According to DFT (LDA), the (010) surface of InGaS2Se [Cm] (7.6 Å film) has an IP of 6.16 eV.